We ran r²SCAN on a Zn atom (bonded to 4 O; to 5 O without the defect; 2.19 Å from the defect) at an O vacancy holding one H (charge -1; as H on metal; the missing O was bonded to 2 In and 2 Zn; nearest metals Zn at 1.6 Å, Zn at 2.2 Å, In at 2.3 Å, In at 2.6 Å and Zn at 3.1 Å) in non-crystalline InGaZnO4 (remark: not checked against measurements; a learned potential made the glass; it may ionize in a larger cell; metals trap two of the electrons, and in HSE06 such forms are almost never as stable as charge +1; includes a lasting rearrangement of the glass; without the cell's charged background, about 0.2 eV higher per unit of positive charge; with the core hole its sign may differ) and found that its Zn 1s binding energy shift without final-state effects, relative to the Zn average in the defect-free film is 0.37 eV and its initial-state Zn 1s core-level binding energy shift relative to the same atom in the defect-free structure is 0.49 eV.